First-principles data

Calculations on monoclinic BaMn(PO4)2 [C2/m] with r2SCAN+U yield a Ba 5p electron count per atom (filled states) of 6.0, a normalized first moment of the occupied Ba 5p projected density of states about the VBM of -10.13 eV, a Mn 3d electron count per atom (filled states) of 4.7, a normalized first moment of the occupied Mn 3d projected density of states about the VBM of -4.21 eV, a P 3p electron count per atom (filled states) of 1.0 and a normalized first moment of the occupied P 3p projected density of states about the VBM of -4.97 eV.
Calculations on tetragonal Ag2ZnP2O7 [P42/mnm] with r²SCAN yield an Ag 4d electron count per atom (filled states) of 10, a normalized first moment of the occupied Ag 4d projected density of states about the VBM of -0.88 eV, a Zn 3d electron count per atom (filled states) of 9.9, a normalized first moment of the occupied Zn 3d projected density of states about the VBM of -4.57 eV, a P 3p electron count per atom (filled states) of 1.1 and a normalized first moment of the occupied P 3p projected density of states about the VBM of -6.01 eV.
With r2SCAN+rVV10, we obtain for monoclinic strontium calcium scandium selenide SrCa2ScSe4 [P2/m] a Sc 3d electron count per atom (filled states) of 1.8, a DOS-weighted average of E − E_F over occupied Sc 3d states of -3.08 eV, a Se 4p electron count per atom (filled states) of 5.2 and a DOS-weighted average of E − E_F over occupied Se 4p states of -4.31 eV.
With r²SCAN, we obtain for hexagonal strontium palladium antimonide Sr2Pd6Sb3 [P-62m] a Pd 4d electron count per atom (filled states) of 9.4, a DOS-weighted average of E − E_F over occupied Pd 4d states of -2.81 eV, a Sb 5s electron count per atom (filled states) of 1.6, a DOS-weighted average of E − E_F over occupied Sb 5s states of -9.97 eV, a Sb 5p electron count per atom (filled states) of 3.7 and a DOS-weighted average of E − E_F over occupied Sb 5p states of -3.39 eV.
Calculations on orthorhombic La-Hf-Zr-Pt compound La2HfZrPt2 [Ibam] with r²SCAN yield a Zr 4d electron count per atom (filled states) of 3.0, a DOS-weighted average of E − E_F over occupied Zr 4d states of -2.36 eV, a Pt 5d electron count per atom (filled states) of 8.7 and a DOS-weighted average of E − E_F over occupied Pt 5d states of -4.03 eV.
With r2SCAN+rVV10, we obtain for monoclinic potassium plutonium zirconium selenide K3Pu2ZrSe6 [C2/m] a K 3p electron count per atom (filled states) of 6.0, a DOS-weighted average of E − E_F over occupied K 3p states of -15.11 eV, a Pu 6d electron count per atom (filled states) of 2.0, a Pu 5f electron count per atom (filled states) of 5.5, a DOS-weighted average of E − E_F over occupied Pu 5f states of -0.99 eV and a Zr 4d electron count per atom (filled states) of 2.6.
Calculations on orthorhombic Y-Ga-Sn compound Y2Ga2Sn [Cmmm] with r²SCAN yield a Sn 5s electron count per atom (filled states) of 1.3, a DOS-weighted average of E − E_F over occupied Sn 5s states of -7.61 eV, a Sn 5p electron count per atom (filled states) of 2.9 and a DOS-weighted average of E − E_F over occupied Sn 5p states of -2.53 eV.
With r2SCAN+U, we obtain for monoclinic neodymium nickel oxide Nd4Ni3O10 [P21/c] a Nd 5d electron count per atom (filled states) of 1.2, a DOS-weighted average of E − E_F over occupied Nd 5d states of -3.63 eV, a Ni 3d electron count per atom (filled states) of 8.1, a DOS-weighted average of E − E_F over occupied Ni 3d states of -3.81 eV, an O 2p electron count per atom (filled states) of 5.0 and a DOS-weighted average of E − E_F over occupied O 2p states of -3.22 eV.
With r2SCAN+rVV10, we obtain for cubic K2TiAt6 [Fm-3m] a K 3p electron count per atom (filled states) of 6.0, a normalized first moment of the occupied K 3p projected density of states about the VBM of -14.11 eV, a Ti 3d electron count per atom (filled states) of 2.6, a normalized first moment of the occupied Ti 3d projected density of states about the VBM of -2.42 eV, an At 6p electron count per atom (filled states) of 5.4 and a normalized first moment of the occupied At 6p projected density of states about the VBM of -1.89 eV.
Calculations on tetragonal strontium ruthenium niobium oxide Sr2RuNbO6 [I4/m] with r²SCAN yield a Ru 4d electron count per atom (filled states) of 6.2, a DOS-weighted average of E − E_F over occupied Ru 4d states of -3.16 eV, a Nb 4d electron count per atom (filled states) of 2.7, a DOS-weighted average of E − E_F over occupied Nb 4d states of -5.89 eV, an O 2p electron count per atom (filled states) of 5.0 and a DOS-weighted average of E − E_F over occupied O 2p states of -4.81 eV.
With r²SCAN, we obtain for tetragonal Sc8GeAs5 [I-4] an As 4s electron count per atom (filled states) of 1.6, a DOS-weighted average of E − E_F over occupied As 4s states of -11.61 eV, an As 4p electron count per atom (filled states) of 4.1 and a DOS-weighted average of E − E_F over occupied As 4p states of -3.61 eV.
With r²SCAN, we obtain for cubic Ta-Cr-Mn compound Ta2CrMn [Fm-3m] a Ta 5d electron count per atom (filled states) of 4.0, a DOS-weighted average of E − E_F over occupied Ta 5d states of -2.37 eV, a Cr 3d electron count per atom (filled states) of 5.3, a DOS-weighted average of E − E_F over occupied Cr 3d states of -1.51 eV, a Mn 3d electron count per atom (filled states) of 5.9 and a DOS-weighted average of E − E_F over occupied Mn 3d states of -1.71 eV.